| Formula | Space group | Functional | Remark | Incompressibility [GPa] |
|---|---|---|---|---|
| PtPd3P | C2/m | DFT-PBEsol | - | 207 |
| MnSi$_{2}$VY | I$\bar{4}$m2 | DFT-r2SCAN | doubtful | 101 |
| HfZrZn2Ga4 | I4/mmm | DFT-r2SCAN | - | 116 |
| CuLu$_{2}$Pd | Pmc2$_{1}$ | DFT-r2SCAN | - | 91 |
| CaO$_{6}$PdSe | P312 | MACE-MPA-0 (machine-learned potential) | - | 101 |
| Pd$_{6}$TiZr | P6$_{3}$/mmc | SevenNet-l3i5 (machine-learned potential) | - | 169 |
| CoMo$_{5}$Ta$_{6}$ | Immm | DFT-PBEsol | - | 245 |
| Cd$_{3}$STe$_{3}$Zn | Amm2 | Stillinger-Weber (force field) | - | 50 |
| Ge$_{4}$Ni$_{3}$Pd$_{3}$Pt$_{2}$Si$_{4}$ | I4mm | PET-OMat-S (machine-learned potential) | - | 141 |
| BeHgS$_{2}$ | Pmn2$_{1}$ | DFT-PBEsol | - | 72 |
| MgRh$_{2}$Zn$_{2}$ | P4/mbm | DFT-PBEsol | - | 148 |
| Ag$_{5}$CaMg | I$\bar{4}$m2 | PET-OMat-S (machine-learned potential) | - | 63 |